According to HSE06 hybrid DFT, the Ge interstitial near the interface between HfO2/SiO2 and Si0.75Ge0.25(001) strained to Si (2.3 Å into the amorphous SiO2 from interface 4, the lower (001) face of Si0.75Ge0.25 against SiO2, bonded to 3 O at charge +2, bonded to 1 H + 1 O + 1 Si at charge 0) (remark: one site in one model; shallow levels aren't counted; the defect moves or rebonds away from this site) has a stable charge state for EF from EV to EC in Si0.75Ge0.25 of 0.00 e. At the HSE06-D3(BJ)//r2SCAN+rVV10 level, the reaction Al(OH)* + F* + H2O(g) → Al(OH)2* + HF(g) at a top Al atom (originally bonded to 3 F and 3 O) on (0001) surface of fluorinated α-Al2O3, 10.2 F atoms/nm² (rebuilt surface, 1.37 nm² simulation cell) (remark: not checked against measurements; the surface has many rebuilt forms, and lower ones may exist) shows an energy change on ligand uptake of 0.04 eV. At the RPBE//r2SCAN+rVV10 level, the reaction Hf(CH3CN)* + CH3CN(g) → Hf(CH3CN)2* at a top Hf atom (originally bonded to 6 F; already out on the surface, 6.3 Å from its lattice site) on HfO2(-111) (monoclinic, fluorinated surface, 18.3 F/nm²) (rebuilt surface, 1.31 nm² simulation cell) (remark: not checked against measurements; the surface has many rebuilt forms, and lower ones may exist; the surface is metastable, as it has a lower form) shows an energy change on ligand uptake of -1.03 eV. At the optB88-vdW//rev-vdW-DF2 level, the loss of one H atom from adsorbed SiH(CH3)3 to the Mo(110) surface, leaving Si(CH3)3* and H*, at a N(CH3)2 precoverage of 4.5 per nm² (surface cell area 1.12 nm²) (remark: the same calculation in rev-vdW-DF2 missed its lab check on clean surfaces' barriers; the layer rearranges into a higher form than its reference, and a lower one may exist) shows a reaction barrier measured from the adsorbed reactant of 1.39 eV and a transition-state energy referenced to the vapor-phase reactant of 0.90 eV. At the BEEF-vdW on rescaled rev-vdW-DF2 geometries level, Co/Si-terminated CoSi(100) with one Co atom 0.9 Å below the surface replaced by Pd (remark: the same calculation in rev-vdW-DF2 missed its lab check on pure metals; the clean slab may be magnetic) shows a reaction energy for substituting Pd for Co, consuming solid Pd and forming ferromagnetic solid Co of 0.21 eV. According to r2SCAN meta-GGA, a Ga atom (bonded to 5 O; 3.82 Å from the defect) at interstitial H (charge +1; as a hydroxyl; nearest metals Ga at 2.5 Å, Ga at 2.7 Å, Ga at 2.7 Å, In at 2.7 Å and Ga at 3.3 Å) in amorphous In-Ga oxide (In:Ga = 1:2) (remark: such values missed their lab check; a learned potential made the glass) has a gallium-71 quadrupolar coupling C_Q of -17.8 MHz and a quadrupolar asymmetry of 0.86. According to PBEsol on HSE06 geometries, Au_{Ge} in tetragonal GeO2 (charge -1, spin 1, about D2h symmetry, nucleus: Ge with 6 O at 1.84 to 1.91 Å, 3.44 Å from the atom with the most spin, mean of 4 alike) has a CQ(⁷³Ge) of 10.3 MHz and a ∫(ρ↑ − ρ↓) dV over the atom's Voronoi cell of 0.002 electrons. At the ωB97X-D3(BJ) level, the reactant complex of the gas-phase reaction MoCp2 + Si(OH)2(OSiH3)2 → MoH(OSi(OH)(OSiH3)2)Cp2 (triplet; second reactant: a molecular model of a geminal silanol; surface modeled: silica) shows a distance between the H and O atoms whose bond is broken in the reaction of 0.97 Å, a Mayer bond order of the H–O bond broken in the reaction of 0.88, a Mo-H internuclear distance for the bond formed in going from reactants to products of 2.67 Å, a Mayer bond order of the Mo–H bond formed in the reaction of 0.05, a Mo-O internuclear distance for the bond formed in going from reactants to products of 3.62 Å and a Mayer bond order of the Mo–O bond formed in the reaction of 0.00. At the r2SCAN+rVV10 level, an N atom (in C6H17N3Zr; bonded to 2 C and Zr; one of 2 alike) of the adsorbed product of the step O-Zr(NMe2)3* + O → O-Zr(NMe2)2(NMeCH2)* + OH (earlier: Zr(NMe2)4 binds at O-H and loses NMe2 as HNMe2) on (101)-oriented α-cristobalite SiO2 with a single-silanol surface concentration of 4.9 × 10¹⁴ cm⁻² (surface coverage 0.61 nm⁻²) (remark: the product may have lower forms) shows a d_N-C of 1.45 Å, a d_N-Zr of 2.05 Å and a z − z(top heavy atom of the adsorbate-free surface) of 2.3 Å. At the r2SCAN on HSE06 geometries level, Hf_{Y}–Hf_{Y} in cubic Y2O3 (No. 206) (charge -1, spin 1/2, on the Y site with 6 O at a mean 2.28 Å and the Y site with 6 O at a mean 2.28 Å, about C1 symmetry, nucleus: O with 4 Y at 2.23 to 2.34 Å, 2.27 Å from the atom with the most spin) (remark: in a test radical the isotropic part was over 25% off the all-electron value) shows a ¹⁷O hyperfine coupling (Axx + Ayy + Azz)/3 of -16.5 MHz and an electron–nuclear dipolar coupling constant T for ¹⁷O (A∥ = A_iso + 2T) of -3.22 MHz. According to HSE06 hybrid DFT, V_{Si}–Sb_{Si} in zinc-blende Si0.5Ge0.5 (ordered compound, not a random alloy, M_tot(q = +1) = 0 μB, M_tot(q = 0) = 1 μB) (remark: the same atoms are lower as another defect; the spin is unsure) has a mass-weighted displacement ΔQ between charge states +1 and 0 of 2.68 amu^½ Å and a largest single-atom relaxation between charge states +1 and 0 of 0.14 Å. According to HSE06 ΔSCF, an O atom (bonded to 2 Ga at 1.89 to 1.97 Å and 1 Zn at 2.03 Å; 2.3 Å from the defect's centre; 2.3 Å into the amorphous InGaZnO4 from the interface) at N on O's site with added H (charge 0; 0.7 Å into the amorphous InGaZnO4 from the interface) in a stack of non-crystalline Al2O3 layer over a non-crystalline InGaZnO4 underlayer (remark: atoms' shifts narrowly missed their lab check; one small model of the interface; includes a wider rearrangement of the stack) has an O 1s BE shift vs. the same atom without the defect of -0.33 eV. According to r2SCAN with HSE06 band edges, Nb_{Sc} in ordered Sc0.125Al0.875N (No. 8) (atomically ordered alloy) has a zero-phonon line for hole capture in charge state +1 of 3.18 eV, a relaxation energy for hole capture in charge state +1 of 0.75 eV, an average phonon energy for hole capture in charge state +1 of 84 meV, a lower-bound Huang-Rhys factor for capture of a hole by the defect with charge +1 of 8.9, a classical barrier ΔEb for non-radiative hole capture in the +1 charge state of 1.97 eV and a full width at half maximum of the emission band at 300 K for hole capture at charge +1 of 0.62 eV. At the PBEsol on r2SCAN geometries level, amorphous Y2O3 with one added Ni atom (charge state 0, ground-state site in each structural model, averaged over models) (remark: not checked against measurements; a learned potential made the glass; the glass settled further in some cells) shows an E_sol vs. bulk Ni of 1.22 eV and a solution energy referenced to the isolated Ni atom of -4.24 eV. At the ωB97X-D3(BJ) level, the gas-phase proton-transfer reaction SnCl2 + PH3 → Sn(PH2)Cl + HCl shows a ΔSr(T = 298 K, P = 1 bar) of 6.3 J/(mol K) and a change in zero-point energy on reaction of -3.1 kJ mol⁻¹. According to RPBE + transition-state theory with a kT/h prefactor, a Si dangling bond (backed by two Si and one Ge) near the interface of SiO2 on Si0.5Ge0.5(001) strained to Si (0.8 Å into the Si0.5Ge0.5 from interface 2, total charge 0, reaction: Si-H + H2O → Si-OH + H2) (remark: one path at one site in one model; not checked against measurements) has an order of magnitude, log10(k/s⁻¹), of the forward rate with zero-point vibrational energy correction at 125 °C of 0.7, an order of magnitude, log10(k/s⁻¹), of the forward rate with zero-point vibrational energy correction at 400 °C of 5.9, a common logarithm of the zero-point-corrected back-reaction rate in s⁻¹ at 125 °C of -3.3 and a common logarithm of the zero-point-corrected back-reaction rate in s⁻¹ at 400 °C of 3.6. According to PBEsol on rescaled r2SCAN geometries, a free-standing 5.05 nm thick (110) film of RhAl (Pm-3m) (24 atomic layers, 300 K, current along [1-10]) (remark: not checked against measurements) has a ballistic conductance per unit width G/W of 24.7 G₀/nm, an area-normalized ballistic conductance of 0.379 ×10¹⁵ S/m², a conductance per unit cross section relative to bulk in the ballistic limit of 0.896 and a conductivity relative to bulk at the same constant relaxation time of 0.774. At the HSE06 hybrid DFT level, Re_{Ga} in monoclinic Ga2O3 (charge +3, spin 1/2, on the Ga site with 6 O at a mean 2.00 Å, about Cs symmetry, nucleus: O with 1 Re at 1.88 Å and 2 Ga at 1.92 to 2.13 Å, 1.88 Å from the atom with the most spin, mean of 2 alike) shows a ¹⁷O hyperfine coupling (Axx + Ayy + Azz)/3 of -0.70 MHz, an electron–nuclear dipolar coupling constant T for ¹⁷O (A∥ = A_iso + 2T) of -12.4 MHz, a ¹⁷O quadrupolar coupling constant CQ of -2.30 MHz, a η_EFG of 0.21, a ∫(ρ↑ − ρ↓) dV over the atom's Voronoi cell of 0.062 electrons and an integrated p spin density inside the atomic PAW sphere of 0.030 electrons. According to HSE06-D3//r2SCAN+rVV10, EtOH adsorbed on hydroxylated tetragonal SrTiO3(001), SrO-ended, with 3.3 OH that bridge two Sr and 3.3 lattice OH per nm² (coverage 0.83 per nm², reacted: split into C2H5O (on Sr) and H (on O), 1 O-H bond opened) (remark: not checked against measurements; the real surface's reconstruction is left out; the surface is metastable, as it has a lower form; other products may be lower) has an energy of reactive adsorption from the gas phase, negative for exothermic adsorption of -1.24 eV. According to a collision-limit estimate on ωB97M(2)//PBE0-D3(BJ), the gas-phase reaction Hf(NEtMe)(OMe)3 → Hf(OMe)3 + NEtMe (remark: not checked against measurements) has a common logarithm of an upper bound on the high-pressure-limit rate constant in s⁻¹ at 200 °C of -21.5, a common logarithm of an upper bound on the high-pressure-limit rate constant in s⁻¹ at 300 °C of -14.2 and a common logarithm of an upper bound on the high-pressure-limit rate constant in s⁻¹ at 400 °C of -9.0. According to RPBE//r2SCAN+rVV10, the etch step (*O)2(*SiCl)SiCl + Cl(g) → (*O)(*SiCl)SiCl2 + *O• (Cl• breaking the Si-O back bond, from the Si side; O inserted in two of its back bonds) on Si(100)-(2×1) passivated with one Cl per dimer atom (two per dimer) (1.18 nm² surface cell) (remark: not checked against measurements; without the halogen atom's spin-orbit coupling) has an adsorption energy before reaction (negative if bound) of -0.09 eV. At the LAK on r2SCAN geometries level, an O atom (bonded to 2 In and 2 Zn; 3.03 Å from the defect) at an O vacancy (charge 0; the missing O was bonded to 2 In and 1 Zn; nearest metals Zn at 1.3 Å, In at 2.1 Å, In at 2.2 Å, Ga at 2.9 Å and Ga at 3.0 Å) in a-In–Ga–Zn–O with cation ratio In:Ga:Zn = 2:1:3 (remark: such values missed their lab check; a learned potential made the glass) shows a nuclear quadrupole coupling constant C_Q of ¹⁷O of 3.49 MHz. At the r2SCAN meta-GGA level, vanadium (V, which isn't a vacancy) on Ti's site in rutile TiO2 (P42/mnm) (net spin 1 μB at charge 0 and 2 μB at charge -1) (remark: depends on the cell's size) shows a mass-weighted displacement ΔQ between charge states 0 and -1 of 2.88 amu^½ Å and a largest single-atom relaxation between charge states 0 and -1 of 0.17 Å. According to binary-encounter-Bethe (BEB) theory on G0W0 levels//ωB97X-D3(BJ), gaseous SFCl (name: chlorofluorosulfur) (remark: not checked against measurements) has a Maxwellian electron-impact ionization rate coefficient at Te = 2 eV of 1.6e-16 m³/s, a Maxwellian electron-impact ionization rate coefficient at Te = 3 eV of 1.4e-15 m³/s, a Maxwellian electron-impact ionization rate coefficient at Te = 5 eV of 9.2e-15 m³/s and a Maxwellian electron-impact ionization rate coefficient at Te = 10 eV of 5e-14 m³/s. At the r2SCAN+rVV10 level, the band of the symmetric Hf-N stretch of NH2 bonded to Hf (one mode per cell) at the reacting site after the step N-H* + N-Hf(NH2)3* → (N)2Hf(NH2)2* + NH3 (earlier: HfCl4 binds at N-H and loses Cl as HCl, then NH3 replaces the grafted group's Cl with NH2, releasing HCl (three times)) on AlN(10-10) surface with each top-layer Al capped by one NH2 and each top-layer N by one H (cell area 0.9 nm²) (remark: the product may have lower forms) shows a mean internuclear distance r of the bonds taking part in the stretch of 2.066 Å and a Cartesian harmonic force constant k coupling the two atoms along their bond of 15.4 eV/Å². According to rev-vdW-DF2, the band of the Ga-O stretch of O bonded to three Ga and Zn (mixed with the Zn-O stretch of O bonded to three Ga and Zn; one mode per cell) at the reacting site before the step O-GaMe2* + H2O → O-GaMe(OH)* + CH4 (earlier: GaMe3 binds at O-H and loses Me as CH4) on a-InGaZnO4 terminated by OH at an areal density of 6.9 nm⁻² (cell area 1.2 nm²) (remark: such values missed their lab check in r2SCAN+rVV10; one small patch, and a learned potential made the glass; less sure, as it couples to atoms that were held) has a vibrational frequency in the harmonic approximation of 486 1/cm. According to HISS, F_{O} in cubic Sc2O3 (overall spin moment 1 μB when the defect charge is 0, 0 μB when it is -1) has a mass-weighted displacement ΔQ between charge states 0 and -1 of 1.89 amu^½ Å and a largest single-atom relaxation between charge states 0 and -1 of 0.13 Å. According to HISS, the nitrogen-vacancy–hydrogen complex near the interface of Al2O3-capped GaN(0001) (Al2O3/GaN interface 2, nitrogen-polar (000-1) orientation of the GaN, 6.2 Å into the GaN) (remark: one site in one model; a metastable level in HSE06; the same calculation in HSE06 missed its lab check) has a trap energy ET − EV for the +1/0 transition, with respect to the GaN valence band of 2.41 eV. According to BEEF-vdW on rescaled rev-vdW-DF2 geometries, Ni/Si-terminated NiSi(010) with one Ni atom 5.0 Å below the surface replaced by Sc (lattice parameters b < a < c) (remark: the same calculation in rev-vdW-DF2 missed its lab check on pure metals) has a reaction energy for substituting Sc for Ni, consuming solid Sc and forming ferromagnetic solid Ni of 1.84 eV. At the r2SCAN+rVV10 level, non-polar orthorhombic (Pbcn) HfO2 with N on 3.12% of the anion sites and compensating vacancies on 1.56% of the O sites (clamped to the polar phase's (001) plane at -2% biaxial strain, in its own lowest orientation, Hf32O61N2 cell) (remark: not checked against measurements) shows a smallest of the three pseudocubic lattice parameters of 4.919 Å, a pseudocubic lattice parameter bpc, with apc ≤ bpc ≤ cpc of 5.123 Å and a pseudocubic long-axis length of 5.711 Å. At the r2SCAN meta-GGA level, non-polar orthorhombic (Pbcn) HfO2 with N on 3.12% of the anion sites and F on 3.12% of the anion sites (stress-free, Hf32O60N2F2 cell) (remark: not checked against measurements) shows a smallest of the three pseudocubic lattice parameters of 4.919 Å, a pseudocubic lattice parameter bpc, with apc ≤ bpc ≤ cpc of 5.229 Å and a pseudocubic long-axis length of 5.733 Å. According to HSE06 ΔSCF on r2SCAN+rVV10 geometries, an F atom (bonded to Si of the surface; one of 3 alike) of reacted ClF3 (split into Cl (on N) and 3 × F (on Si)) on pristine β-Si3N4(0001) (surface coverage 0.67 nm⁻²) (remark: not checked against measurements; the surface is metastable, as it has a lower form; other products may be lower) has a F 1s binding energy shift with respect to the mean F bonded to Cl in the free ClF3 molecule (3 atoms) of -1.59 eV.